Computed values

compound & symmetry & system & functional & remark & result \\
\hline
TiV₅ & P2/m, #10 & - & HISS & doubtful: it relaxed to a cell whose proportions differ from the given one's by over 8% & density of states within about 0.4 eV of the Fermi energy 1.032 states/eV per atom \\
CrPd6In & P4/mmm & neutral Pd-on-In antisite, 32-atom cell, from the pure elements & HSE06 & doubtful: it includes the strain energy of another functional's geometry & E_form 1.9 eV \\
zirconium diselenide (ZrSe₂) & P-6m2, #187 & sheet, 5 monolayers & LDA & - & density of states within about 0.2 eV of the Fermi energy 0.357 states/eV per atom \\
Ti₄N & Cmmm, #65 & neutral Nᵢ, simulation box of 30 atoms & HSE12s & - & density of states within about 0.4 eV of the Fermi energy 0.481 states/eV per atom \\
anti-ThCr2Si2-type La₂BiO₂ & - & - & vdW-DF-cx & - & density of states within about 0.4 eV of the Fermi energy 0.176 states/eV per atom \\
Cd3ZnTe4 & Pmc21 & - & SOGGA & - & effective mass of electrons 0.06 m0 \\
Au₄Ag & I4/mmm, #139 & In_Ag, site fraction 1/5 & r2SCAN & - & density of states within about 0.4 eV of the Fermi energy 0.258 states/eV per atom \\
CdTe & P42/mnm & As substituting for Te, 1 in 16 & r2SCAN & - & lattice constant a 7.925 Å; lattice parameter c 4.655 Å; mean distance between the dopant and its 4 nearest neighbours 2.603 Å; relative change in mean atomic volume -1.562 % \\
trirutile-type nickel tantalate & - & Ag_Ta, site fraction 1/8 & HSE06 & - & calculated width of the largest electronic gap close to EF 1.706 eV; calculated gap between the highest occupied and lowest unoccupied levels 0.894 eV; net μ_spin per cell 8 Bohr magnetons; highest spin moment of any atom 1.762 Bohr magnetons \\
Cs₂NH₅ & Cm, #8 & - & LDA & - & atomic volume 18 A^3/atom \\
YBiV₂O₈ & I-4m2, #119 & (100) face, film 10.8 angstroms in thickness & r2SCAN & - & valence band maximum below the vacuum level 7.5 eV \\
rhombohedral trinickel diselenide & R32, #155 & (0001) face, film 14.2 angstroms in thickness & r2SCAN & - & average nearest-neighbor distance 2.346 Å; distance between the top and bottom atomic planes of the slab 13.24 Å; smallest interatomic separation 2.313 Å \\
Y₂IrRh & Fm-3m, #225 & Ag_Ir, site fraction 1/8 & optPBE-vdW & - & density of states within about 0.4 eV of the Fermi energy 0.455 states/eV per atom \\
thortveitite (Sc2Si2O7) & C2/m & Pd substituting for Sc, 1 in 8 & LDA+U & - & net μ_spin per cell 0.999 Bohr magnetons; highest spin moment of any atom 0.585 Bohr magnetons \\
Rb₄CdZnSn₂ & C2/m, #12 & - & LDA & - & calculated width of the largest electronic gap close to EF 0.236 eV; calculated gap between the highest occupied and lowest unoccupied levels 0.236 eV \\
Mg₂Cd₂ZnS₅ & Imm2, #44 & - & r2SCAN+rVV10 & - & calculated width of the largest electronic gap close to EF 2.462 eV; calculated gap between the highest occupied and lowest unoccupied levels 2.462 eV \\
Au₅Ag & P4/mmm, #123 & neutral Cᵢ, simulation box of 24 atoms & r2SCAN & - & density of states within about 0.4 eV of the Fermi energy 0.302 states/eV per atom \\
Ta₂NbP₃ & - & (10-10) film, film thickness ca. 10 Å, Miller–Bravais indices {11-20} in the hexagonal parent, W substitution at the outermost Ta positions & PBEsol & - & E_vac − EF 4.4 eV \\
RhPdBi₄ & P4/mmm, #123 & - & PBEsol & - & bulk modulus B 93 GPa \\
ScAgZn₂ & Fm-3m, #225 & (110) face, film 9.0 angstroms in thickness & r2SCAN & - & average nearest-neighbor distance 2.714 Å; distance between the top and bottom atomic planes of the slab 7.122 Å; smallest interatomic separation 2.686 Å \\
ScZrIrAg & F-43m, #216 & (110) face, film 4.7 angstroms in thickness & r2SCAN & - & E_vac − EF 3.7 eV \\
Fe₆CSi₂ & P-62m, #189 & In_Si, site fraction 1/6 & HSE06 & doubtful: the cells may be in different spin or electronic states, so their differences needn't come from the stated change & density of states within about 0.4 eV of the Fermi energy 0.305 states/eV per atom; degree of spin polarisation around EF 6.24 %; net μ_spin per cell 47.04 Bohr magnetons; highest spin moment of any atom 2.903 Bohr magnetons \\
LiAuH2 & R-3m & (11-20) surface, 14.1 Å film & PBEsol & - & valence band maximum below the vacuum level 4.6 eV \\
orthorhombic yttrium indium oxide & - & - & r2SCAN+D3(BJ) & - & calculated Eg (direct) 3.491 eV \\
MoPd₃ & R-3m, #166 & (11-20) face, film 4.1 angstroms in thickness & vdW-DF-cx & - & calculated bandgap energy 0.0 eV \\
TaRhAl₂ & P4/mmm, #123 & (110) face, film 8.3 angstroms in thickness & PBEsol & - & density of states within about 0.2 eV of the Fermi energy 0.545 states/eV per atom \\
Tl₃VSe₄ & I-43m, #217 & Te_Se, site fraction 1/16 & PBEsol & - & substitution energy E_sub 0.6 eV \\
cadmium bromide (CdBr₂) & R-3m, #166 & sheet, layer number N = 1 & optB86b-vdW & - & E_vac − E_CBM 4.1 eV \\
In₂Al₆As₃Sb₅ & R3m, #160 & - & HSE06 & - & calculated width of the largest electronic gap close to EF 0.480 eV; calculated gap between the highest occupied and lowest unoccupied levels 0.480 eV \\
YMn2GeSi & - & (100) film, about 8 Å thick, with Re for the outermost Mn & AM05 & - & density of states within about 0.2 eV of the Fermi energy 0.820 states/eV per atom \\
PtAl₅ & I4/mcm, #140 & Co_Pt, site fraction 1/4 & MS1 & - & substitution energy E_sub 1.5 eV \\
Ta2WMo5N8 & P3m1 & - & PET-MAD-S 1.6 (machine-learned potential) & - & bulk modulus B 268 GPa \\